Computed values

r²SCAN gives Sr3CaHf4O12 in No. 6 (remark: signs depend on the cell's orientation) a linear EO (Pockels) coefficient r11 of -1.00 pm/V, a linear EO (Pockels) coefficient r62 of 0.65 pm/V, a linear EO (Pockels) coefficient r42 of -0.58 pm/V, a linear EO (Pockels) coefficient r31 of 0.33 pm/V, a linear EO (Pockels) coefficient r53 of 0.32 pm/V and a linear EO (Pockels) coefficient r13 of -0.28 pm/V.

r²SCAN gives BeCdGe2P4 in No. 82 (remark: signs depend on the cell's orientation) a linear EO (Pockels) coefficient r41 of 2.25 pm/V, a linear EO (Pockels) coefficient r63 of 2.21 pm/V, a linear EO (Pockels) coefficient r51 of 0.48 pm/V and a linear EO (Pockels) coefficient r13 of 0.46 pm/V.

r²SCAN and r²SCAN+rVV10 predicts that 3R-MoTe2 (remark: signs depend on the cell's orientation) has a linear EO (Pockels) coefficient r33 of 2.83 pm/V, a linear EO (Pockels) coefficient r51 of 0.18 pm/V, a linear EO (Pockels) coefficient r22 of -0.11 pm/V and a linear EO (Pockels) coefficient r13 of 0.08 pm/V.

r²SCAN gives Sr2Al2GeO7 in P21 (remark: signs depend on the cell's orientation) a linear EO (Pockels) coefficient r43 of 0.51 pm/V, a linear EO (Pockels) coefficient r12 of -0.29 pm/V, a linear EO (Pockels) coefficient r41 of -0.29 pm/V, a linear EO (Pockels) coefficient r22 of -0.27 pm/V, a linear EO (Pockels) coefficient r52 of -0.12 pm/V and a linear EO (Pockels) coefficient r63 of -0.10 pm/V.

r²SCAN gives CsVO2(SeO3) in P21 (remark: signs depend on the cell's orientation) a linear EO (Pockels) coefficient r22 of 5.11 pm/V, a linear EO (Pockels) coefficient r43 of 3.32 pm/V, a linear EO (Pockels) coefficient r12 of 2.85 pm/V, a linear EO (Pockels) coefficient r32 of 2.56 pm/V, a linear EO (Pockels) coefficient r61 of 2.22 pm/V and a linear EO (Pockels) coefficient r41 of -2.01 pm/V.

r²SCAN and r²SCAN+rVV10 predicts that Tl3NbSe4 in No. 217 (remark: signs depend on the cell's orientation) has a linear EO (Pockels) coefficient r41 of -1.21 pm/V.